Formula  Symmetry  Case  Method  Remark  Result
rhombohedral As3Sn4  R-3m, #166  geometry optimized at the r²SCAN level  r2SCAN with spin–orbit coupling  without dispersion, so weakly bound layers or chains may lie too far apart  average carrier speed at the Fermi level 9.47 ×10⁵ m/s
cubic Al  Fm-3m, #225  interstitial H paired with interstitial O, supercell with 108 lattice sites  RPBE on rescaled r2SCAN geometries  not checked against measurements; takes r2SCAN's k-mesh correction, which is too large for this functional; only an order of magnitude, with no vibrational entropy  log10 of the equilibrium association constant K = [XY]/([X][Y]) in dilute solution at 100 °C (pair and free-solute concentrations per host atom) 2.1; log10 of the equilibrium association constant K = [XY]/([X][Y]) in dilute solution at 400 °C (pair and free-solute concentrations per host atom) 1.6
elementary step Mo(PF3)2* + * → Mo(PF3)* + PF3* on Mo(110)  -  -  rev-vdW-DF2  this method missed its lab check; only an estimate, as no saddle converged  intrinsic activation energy of the surface step, from the adsorbed reactant 0.41 eV
lone Co adatom at a B-type step edge on the Co(0001) surface  -  -  r2SCAN+rVV10  this method missed its lab check on barriers  hop barrier on the terrace at the top of the step 0.034 eV; edge-diffusion activation barrier at the lower step edge (hop mechanism) 0.291 eV; step-down diffusion barrier via the hopping mechanism, relative to the upper-edge site 0.846 eV; additional step-edge barrier for hopping down, taken as descent saddle energy minus terrace saddle energy 0.843 eV; descent saddle-point energy for the exchange mechanism, relative to the upper-edge adsorption site 0.127 eV; Ehrlich–Schwoebel barrier for exchange (step-descent saddle energy minus terrace saddle energy) 0.124 eV
one V atom on free-standing nanoporous graphene with a H-terminated one-ring pore (6 C atoms removed, 6 rim atoms each bonded to one H)  -  -  HSE06+rVV10 on r2SCAN+rVV10 geometries  the same calculation in r2SCAN+rVV10 missed its lab check  Eb at the lowest-energy site, relative to the free atom (positive = bound) 1.32 eV; ETS − E_free atom for penetration through the sheet 0.16 eV; energy of the lowest-energy site referenced to the adatom on the pristine sheet -0.56 eV; ETS for penetration vs. adatom on the pristine sheet 0.92 eV
gas-phase dissociative ionization e⁻ + Ga(MeCp)Me → Ga(MeCp) + CH3⁺ + 2 e⁻  -  -  r2SCAN-D4//ωB97X-D3(BJ)  not checked against measurements  thermochemical onset at 0 K 10.45 eV
a-Al2O3/1L-WSe2 heterostructure  -  O atom (bonded to 3 Al at 1.72 to 1.81 Å; 5.5 Å into the amorphous Al2O3 from the interface) in a stack  r2SCAN ΔSCF on HSE06+D3(BJ) geometries  atoms' shifts narrowly missed their lab check; one small model of the interface  ΔBE(O 1s) vs. the amorphous Al2O3 interior mean -0.53 eV
SiMe3(NMe2) adsorbed on amorphous HfO2 with 6.7 OH per nm²  -  molecular adsorption, coverage 0.84 nm⁻²  HSE06-D3//r2SCAN+rVV10  not checked against measurements; one small patch, and a learned potential made the glass  adsorption energy E_ads (negative = exothermic) -1.29 eV